Formula  Symmetry  Case  Theory  Remark  Result
gas-phase reaction [Au(triaz)]2 → 2 Au(triaz)  -  triaz: 1,3-diisopropyltriazenido  a collision-limit estimate on ωB97M-V//PBE0-D3(BJ)  not checked against measurements  log10 of an upper bound on the high-pressure rate constant in s⁻¹ (200 °C) -27.0; log10 of an upper bound on the high-pressure rate constant in s⁻¹ (300 °C) -18.5; log10 of an upper bound on the high-pressure rate constant in s⁻¹ (400 °C) -12.6
pseudomorphic Mg on bare cubic TaN(100)  -  2 monolayers  r²SCAN+rVV10  a soft, vacancy-free slab, unlike the real crystal; the slab's layers can slide, which moves energies by 0.2 eV  work function 3.72 eV; shortest distance from the first layer to substrate N 2.17 Å; magnitude of the top layer's Hirshfeld spin moment per atom 0.00 μB
surface decomposition of SiF2* to SiF* + F* on the Si termination of TiSi2(111) in the C54 phase  -  -  rev-vdW-DF2  this method missed its lab check; the surface itself rearranges  activation barrier from the adsorbed reactant 0.88 eV; energy of the transition state relative to the gas-phase reactant -0.79 eV
polar orthorhombic Hf0.5Zr0.5O2 (space group Pca2_1) with 6.25% of the cations replaced by Al and 3.12% by W  -  fully relaxed, single Zr15Hf14Al2WO64 SQS  r²SCAN+rVV10  -  density 8.023 g/cm³; effective polar phonon frequency 298 cm-1
gaseous MoH4⁺  -  quartet, rearranged, cation of: molybdenum tetrahydride  ωB97X-D3(BJ)  -  Hirshfeld charge on the Mo atom 0.93 e; least positive Hirshfeld charge on one H atom -0.06 e; most positive Hirshfeld charge on one H atom 0.10 e; Hirshfeld spin population on the Mo atom 2.90; lowest Hirshfeld spin population on one H atom 0.01; highest Hirshfeld spin population on one H atom 0.05
one absorbed water molecule (undissociated or split into a hydroxyl pair) in amorphous InGaZnO4 at a reduced mass density of 4.75 g/cm³  -  at a site beside a void where it rests at charge 0 as two hydroxyls, with O bonded to Zn at 2.03 Å, Zn at 2.07 Å, In at 2.20 Å, and O bonded to Zn at 1.95 Å, In at 2.19 Å, Fermi level at the conduction band minimum, against water vapour  r²SCAN  a learned potential made the glass; not checked against measurements, and a related check on crystals missed; without dispersion; one site in one model; includes a lasting rearrangement of the glass  formation energy (charge 0) -1.63 eV
amorphous phase of In-Ga-Zn-O with 1:1:4 cation stoichiometry  -  O atom (neighbours Zn at 1.87 Å (which has 4 O), Zn at 2.07 Å (4 O), In at 2.10 Å (5 O), Zn at 2.44 Å (5 O); 3.99 Å from the defect) at an O vacancy (charge 0; the missing O was bonded to 1 Ga and 2 Zn; nearest metals Ga at 1.5 Å, Zn at 1.7 Å, Zn at 1.7 Å, Zn at 3.4 Å and Zn at 3.4 Å)  r²SCAN ΔSCF  not checked against measurements; a learned potential made the glass  core-level O 1s binding-energy shift (relative to its element's mean in the defect-free film) -0.61 eV
LaF3(0001)  -  ligand transfer F* + SiBr4 → Br* + SiFBr3, which hands Br to a top La atom (originally bonded to 9 F), 1.33 nm² surface cell  transition-state theory on rev-vdW-DF2//r²SCAN+rVV10  r2SCAN+rVV10 missed its lab check on barriers  log10 of the rate of crossing the barrier in s⁻¹ (from the gas at 1 Torr, per free site, 150 °C) 1.0; log10 of the rate of crossing the barrier in s⁻¹ (from the gas at 1 Torr, per free site, 250 °C) 0.9; log10 of the rate of crossing the barrier in s⁻¹ (from the gas at 1 Torr, per free site, 350 °C) 0.9; log10 of the rate constant of crossing the barrier in s⁻¹ (from the adsorbed state, 150 °C) 7.5; log10 of the rate constant of crossing the barrier in s⁻¹ (from the adsorbed state, 250 °C) 8.4; log10 of the rate constant of crossing the barrier in s⁻¹ (from the adsorbed state, 350 °C) 9.1
amorphous SiO2 with 4.1×10¹⁴ OH/cm²  -  reaction O-H* + PCl3 → O-PCl2* + HCl, 1.45 nm² periodic slab, gas held at 10 Pa  transition-state theory on rev-vdW-DF2//r²SCAN+rVV10  this method missed its lab check on sticking probabilities; one patch of a glass that a learned potential made; the slab has a lower form  log10 of the net rate per site in s⁻¹, ignoring competing reactions (150 °C) -9.2; log10 of the net rate per site in s⁻¹, ignoring competing reactions (250 °C) -7.4; log10 of the net rate per site in s⁻¹, ignoring competing reactions (350 °C) -6.1; log10 of the net rate per site in s⁻¹, ignoring competing reactions (450 °C) -5.2
reaction ZnHCl⁺(g) → ZnH(g) + Cl⁺(g)  -  -  ωB97M-V//ωB97X-D3(BJ)  not checked against measurements  dissociation energy at 0 K 6.32 eV
single H trapped at an O vacancy in amorphous Ga–Zn–O with an Ga:Zn cation ratio of 1:5  -  mean over 5 sites with 1×Ga + 2×Zn around each  HSE  a learned potential made the glass; not checked against measurements  lowest single-hop barrier (charge +1, from H on metal to a hydroxyl) 1.28 eV
Cu (111), bare  -  reaction [C6H13S]* + Ru(tmm)(CO)3 → [C6H13S]Ru(tmm)(CO)2* + CO (Ru(tmm)(CO)3 = tricarbonyl(trimethylenemethane)ruthenium) at a full inhibitor layer of hexanethiol (bound by HexSH → C6H13S* + ½ H2; 6.1 per nm²), less one molecule per cell,, 1.48 nm² supercell  r²SCAN+rVV10  not checked against measurements; a structure isn't fully relaxed; from a constrained structure, not a true saddle  transition-state energy (relative to the separated reactants) 2.80 eV; activation barrier (from the adsorbed state) 3.36 eV
Sn(C2H4NO2)(H2O)2⁺ (aq)  -  distorted seesaw, singlet, ligand bound by 1 amine N and 1 carboxyl O; ligand, in any protonation state: glycinate  B3LYP-D4/C-PCM with no outer waters  -  bond length from Sn to the ligand's carboxyl O 2.230 Å; bond length from Sn to the ligand's amine N 2.331 Å; shortest bond length from Sn to water 2.334 Å; longest bond length from Sn to water 2.614 Å
AlH3Cl on the (110) surface of molybdenum  -  -  r²SCAN+rVV10//rev-vdW-DF2  the same calculation in rev-vdW-DF2 missed its lab check; a bond is so stretched that an adsorbate may be little more than its pieces; some starts fell apart, so it may be short-lived  formation energy (against Al(s), HCl(g) and H2(g)) -3.80 eV
cubic Ag (silver)  Fm-3m, cubic  Ag-site Si at the (111) ISF  r²SCAN (VASP)  not checked against measurements  segregation energy (on the site nearest the fault plane, negative if bound) -0.035 eV
Si-O bond cleavage in Si(OH)F2-OH by H3PO4 in aqueous solution  -  associative attack at 1 molar etchant, with 3 more water molecules included explicitly  ωB97M-V/SMD//B3LYP-D4  this method missed its lab check  gas-phase electronic part of the Gibbs energy barrier at 25 °C -117.7 kJ/mol; continuum solvation part of the Gibbs energy barrier at 25 °C 87.3 kJ/mol; zero-point part of the Gibbs energy barrier at 25 °C 9.9 kJ/mol; thermal enthalpy part of the Gibbs energy barrier at 25 °C -3.0 kJ/mol; entropic (-TΔS) part of the Gibbs energy barrier at 25 °C 58.0 kJ/mol
AlN(10-10) passivated with one NH2 group on every outermost Al and one H atom on every outermost N  -  band of the scissor of NH2 bonded to Al (6 modes per cell) at the reacting site before the step N-H* + HfCl4 → N-HfCl3* + HCl, cell area 0.9 nm²  GGA-PBEsol  not checked against measurements; rough, from few k-points  infrared intensity (per cell, summed over both in-plane directions) 10 km/mol
gas-phase reaction ReBr5 → ReBr4 + Br  -  -  a collision-limit estimate on r²SCAN-D4//PBE0-D3(BJ)  not checked against measurements; a ground state's spin is unsure  log10 of an upper bound on the high-pressure rate constant in s⁻¹ (200 °C) -6.5; log10 of an upper bound on the high-pressure rate constant in s⁻¹ (300 °C) -2.4; log10 of an upper bound on the high-pressure rate constant in s⁻¹ (400 °C) 0.4
ionizing electron–MoO2Cl2(OH2) collision in the gas phase that yields the MoO2Cl2 cation, a neutral H2O fragment and 2 free electrons  -  -  r²SCAN-D4//ωB97X-D3(BJ)  not checked against measurements  thermochemical threshold energy at 0 K 11.70 eV
the reactant complex of the gas-phase insertion SiH2I2 + SiH2 → SiH2ISiH2I  -  singlet  ωB97X-D3(BJ)  -  entropy at 298 K and 1 bar relative to the separated reactants -156.8 J/(mol K); H-Si distance (shortest additional bond between the two reactants) 1.54 Å; H-Si Mayer bond order (shortest additional bond between the two reactants) 0.68; H-Si distance (longest additional bond between the two reactants) 1.96 Å; H-Si Mayer bond order (longest additional bond between the two reactants) 0.23; total Hirshfeld charge on the first reactant's atoms -0.07 e
the reaction SiClOC(CH3)(CHC(CH3)(O))* → SiOC(CH3)(CHC(CH3)(O))* + Cl* on Ru/Si-terminated CsCl-type RuSi(110)  -  -  RPBE//rev-vdW-DF2  -  activation barrier from the adsorbed reactant 0.61 eV
aqueous cleavage of the Si-O bond of Si(OH)3-OB(OH)3⁻ (a cluster model of borosilicate glass) by acid hydrolysis with H3O⁺  -  associative attack at 1 molar etchant, with 3 more water molecules included explicitly  ωB97M-V/C-PCM//B3LYP-D4  this method missed its lab check  Gibbs energy of the reactant complex relative to the separated reactants (25 °C) -41.7 kJ/mol; Gibbs energy of the first transition state relative to the separated reactants (Si-O forms, 25 °C) 14.5 kJ/mol; Gibbs energy of the intermediate relative to the separated reactants (adduct, 25 °C) 10.3 kJ/mol; Gibbs energy of the second transition state relative to the separated reactants (Si-O breaks and 2 H transfers, 25 °C) 25.3 kJ/mol; Gibbs energy of the product complex relative to the separated reactants (25 °C) -30.5 kJ/mol
intermediate minimum on the potential energy surface for the gas-phase ligand exchange BBr3 + AlH3 → BHBr2 + AlH2Br  -  singlet spin state, old bonds retained alongside the new  ωB97X-D3(BJ)  -  entropy at 298 K and 1 bar relative to the separated reactants -137.8 J/(mol K); B-Al distance (additional bond between the two reactants) 2.50 Å; B-Al Mayer bond order (additional bond between the two reactants) 0.19; total Hirshfeld charge on the first reactant's atoms -0.11 e
the gas-phase dissociation TaOI2 → TaOI + I  -  -  PBE0-D3(BJ)//ωB97X-D3(BJ)  not checked against measurements; includes a large, rough spin-orbit shift; a ground state's spin is unsure  bond dissociation energy at 0 K 3.77 eV